formula  space group  functional  result
yttrium scandium tin nitride Y₂Sc₂Sn₂N  I4/mmm  DFT (r2SCAN)  theoretical SOC-corrected band gap 0.00 eV
LiBiP₂O₇  P2₁  r2SCAN shifted to the HSE06 gap  n(0) 1.75; optical permittivity ε_opt 3.06; 589 nm refractive index 1.78; optical birefringence (λ → ∞) 0.044; double refraction for 589 nm light 0.045; Abbe's number 41
copper gold gallium oxide CuAuGa₂O₄  P-6m2  hybrid DFT (HSE06)  theoretical electronic band gap 1.49 eV
mercury cadmium sulfide Hg₄CdS₅  P3m1  HSE06 + spin-orbit coupling  smallest principal electron effective mass 0.084 mₑ; conduction-band effective mass along the heaviest axis 0.096 mₑ; electron effective mass for density of states calculations 0.081 mₑ; conduction-band effective DOS at 300 K 5.8e+17 per cm³; hole effective mass mh* 1.2 mₑ; hole effective mass along the lightest direction 0.83 mₑ
CaPdGaGe2  I-4m2  DFT (r2SCAN)  plasma energy 4.50 eV; vF,rms 7.60 ×10⁵ m/s; product of electrical resistivity ρ and carrier mean free path λ 19.2 ×10⁻¹⁶ Ω m²; smallest principal plasma frequency 4.01 eV; maximum plasma frequency 4.73 eV; best-axis ρλ 17.9 ×10⁻¹⁶ Ω m²
barium cadmium antimonide BaCd₂Sb₂  P-3m1  r2SCAN+rVV10  average Bader volume of Ba 28.9 Å3; average Bader volume of Cd 25.0 Å3; average Bader volume of Sb 40.8 Å3
Ba₃Ta₂N₅F₂  I4/mmm  DFT (r2SCAN)  electric field gradient (EFG) Vzz at tantalum nuclei 45.2 ×10²¹ V/m²; Ta quadrupolar asymmetry parameter ηQ 0.00; absolute value of the nuclear quadrupole coupling constant of tantalum 3466 MHz; Ta NQR frequency ν_NQR (highest line) 743 MHz; electric field gradient (EFG) Vzz at fluorine nuclei -0.28 ×10²¹ V/m²; F quadrupolar asymmetry parameter ηQ 0.00
WRhIr4  Cmmm  DFT (r2SCAN)  mean atomic volume 14.3 A^3/atom
C₁₉H₁₆N₂O₂  P-1  r2SCAN+rVV10  mean atomic volume 9.3 A^3/atom
C13H21NO2  P-1  r2SCAN+rVV10  average Bader volume of C 9.4 Å3; average Bader volume of H 6.1 Å3; average Bader volume of O 17.0 Å3; average Bader volume of N 13.0 Å3
strontium scandium molybdenum oxide Sr₄ScMoO₈  P2/m  r2SCAN+U  electron effective mass along a 0.61 mₑ; electron effective mass me* along the b direction 0.63 mₑ
Tl₂Pt(CN)₄  P2₁/c  r2SCAN shifted to the HSE06 gap  RI (589 nm, ⊥ bc plane) 2.07; index of refraction for c-polarized light (589 nm) 2.11; b-axis refractive index at 589 nm 2.18
calcium platinum aluminum oxide Ca₂PtAlO₆  P2₁/c  DFT (r2SCAN)  C11 287 GPa; C12 140 GPa; C13 134 GPa; C22 290 GPa; C23 132 GPa; C33 309 GPa
sodium neptunium zirconium sulfide Na₃Np₂ZrS₆  C2/m  hybrid DFT (HSE06)  theoretical minimum direct energy gap 0.38 eV
CaLa2SiN  P4/mmm  DFT (r2SCAN)  ε″ (interband, 3 eV) 12; ε″ (interband, 5 eV) 8.2
sodium hafnium oxide Na₆HfO₅  I4mm  DFT (r2SCAN)  SOC-corrected cohesive energy 4.31 eV/atom